diamond cubic Si, H interstitial defect complexed with a C interstitial defect (H_i–C_i), M_tot = 0 μ_B at q = +1, M_tot = 1 μ_B at q = 0 / HSE06 / configuration coordinate displacement ΔQ for the +1/0 transition 1.98 amu^½ Å / max. atomic displacement, +1/0 0.34 Å
α-quartz SiO2, vacant Si site complexed with a vacant O site (Va_Si–Va_O), M_tot = 1 μ_B at q = +1, M_tot = 0 μ_B at q = 0 / HSE06 (remark: one charge is never the lowest (negative U)) / configuration coordinate displacement ΔQ for the +1/0 transition 3.30 amu^½ Å / max. atomic displacement, +1/0 0.27 Å
hydrogen interstitial close to the amorphous HfO2/amorphous Al2O3 interface, amorphous Al2O3 layer, 1.4 Å away from interface 2, bonded to 1 oxygen when the charge is +1 and to 2 hafnium when it is -1 / HSE06 (remark: one site in one model; not converged with the cell's size; its depth differs with its charge; this method missed its lab check; includes rebonding) / configuration coordinate displacement ΔQ for the +1/-1 transition 15.5 amu^½ Å
4H-SiC (#186), Cr-for-Si substitution (Cr_Si), quasi-cubic Si site, spin moment 3 μB in charge state -1 and 4 μB in charge state -2 / HSE06 / configuration coordinate displacement ΔQ for the -1/-2 transition 0.64 amu^½ Å / max. atomic displacement, -1/-2 0.08 Å
CuAu-I ordered GaInAs2, antisite In on the As sublattice (In_As), M_tot = 1 μ_B at q = +1, M_tot = 0 μ_B at q = 0 / HISS / configuration coordinate displacement ΔQ for the +1/0 transition 5.64 amu^½ Å / max. atomic displacement, +1/0 0.35 Å
oxygen interstitial close to the amorphous HfO2/amorphous InGaZn4O7 interface, distance to interface 1 = 1.9 Å, in a-HfO2, local coordination 2 Hf + 1 O at q = +2, 4 Hf at q = -2 / HSE06 (remark: one site in one model; the glass itself may hold the carrier; not converged with the cell's size; this method missed its lab check; includes rebonding) / configuration coordinate displacement ΔQ for the +2/+1 transition 23.1 amu^½ Å
alpha-GaN, antisite Ga on the N sublattice (Ga_N), total magnetic moment 1 μB for q = +3 and 2 μB for q = +2, metastable configuration at q = +2 / DD-r²SCAN (remark: one charge is never the lowest (negative U)) / configuration coordinate displacement ΔQ for the +3/+2 transition 10.02 amu^½ Å / max. atomic displacement, +3/+2 1.11 Å
alpha-Al2O3 (#167), Br-for-O substitution (Br_O), M_tot = 0 μ_B at q = +5, M_tot = 1 μ_B at q = +4 / HSE06 (remark: it has rearranged away from the named sites; one charge is never the lowest (negative U); an unsure charge correction) / configuration coordinate displacement ΔQ for the +5/+4 transition 3.25 amu^½ Å / max. atomic displacement, +5/+4 0.31 Å
diamond (C), Ga substitutional (Ga_C), M_tot = 1 μ_B at q = 0, M_tot = 0 μ_B at q = -1 / HSE06 / configuration coordinate displacement ΔQ for the 0/-1 transition 0.52 amu^½ Å / max. atomic displacement, 0/-1 0.05 Å
an As vacancy near the interface of Al2O3 on cation-terminated In0.5Ga0.5As(001), 4.8 Å into the In0.5Ga0.5As from interface 2, the lower cation-terminated (001) face of In0.5Ga0.5As against Al2O3, at a site bonded to 2 Ga + 2 In / HSE06 (remark: one site in one model; one charge is only metastable; this method missed its lab check; includes rebonding) / configuration coordinate displacement ΔQ for the +1/-1 transition 15.9 amu^½ Å
cubic In2O3, Mo-for-In substitution (Mo_In), 6-fold O-coordinated In site, mean distance 2.19 Å, total magnetic moment 1 μB for q = +2 and 2 μB for q = +1, metastable configuration for q = +2 / HISS / configuration coordinate displacement ΔQ for the +2/+1 transition 1.81 amu^½ Å / max. atomic displacement, +2/+1 0.21 Å
wurtzite AlN (P63mc), Ge on N's site, net spin 1 μB at charge 0 and 0 μB at charge -1 / DD-r²SCAN / configuration coordinate displacement ΔQ for the 0/-1 transition 1.57 amu^½ Å / max. atomic displacement, 0/-1 0.13 Å